First-principles data

Compound  Space group  Method  Result
PaRhIn5  P4/mmm  r2SCAN  Pa spin moment magnitude (with SOC) 0.84 Bohr magnetons
Ti2PtCu  P4/mmm  r2SCAN  Ti spin moment magnitude (with SOC) 0.60 Bohr magnetons
CrNbI6  Cm  r²SCAN+U+rVV10  Cr spin moment magnitude (with SOC) 3.40 Bohr magnetons; Nb spin moment magnitude (with SOC) 1.06 Bohr magnetons
Sc3CoIr2  P-3m1  r2SCAN  Co spin moment magnitude (with SOC) 1.40 Bohr magnetons
Cs2Au2NpTe4  C2/m  r²SCAN+rVV10  Np spin moment magnitude (with SOC) 3.37 Bohr magnetons; total spin magnetic moment with spin-orbit coupling 3.13 μB per formula unit
CoIr3  Pm-3m  r2SCAN  Co spin moment magnitude (with SOC) 2.00 Bohr magnetons
double perovskite La2CuIrO6  P-1  r²SCAN+U  Cu spin moment magnitude (with SOC) 0.60 Bohr magnetons; Ir spin moment magnitude (with SOC) 0.46 Bohr magnetons; total spin magnetic moment with spin-orbit coupling 1.84 μB per formula unit
HgZnCoF6  P-31c  r²SCAN+U  Co spin moment magnitude (with SOC) 2.64 Bohr magnetons
Na3PuBr6  R3  r²SCAN+rVV10  Pu spin moment magnitude (with SOC) 4.63 Bohr magnetons; total spin magnetic moment with spin-orbit coupling 4.86 μB per formula unit
YbCo2Si2  I4/mmm  r2SCAN  Yb spin moment magnitude (with SOC) 0.23 Bohr magnetons; total spin magnetic moment with spin-orbit coupling 0.26 μB per formula unit
MgMnCm2O6  P21/c  r²SCAN+U  Mn spin moment magnitude (with SOC) 2.60 Bohr magnetons; abs(m_s) on Cm (SOC) 6.21 Bohr magnetons
Ce5Sn3  P63/mcm  r2SCAN  Ce spin moment magnitude (with SOC) 1.23 Bohr magnetons; total spin magnetic moment with spin-orbit coupling 7.97 μB per formula unit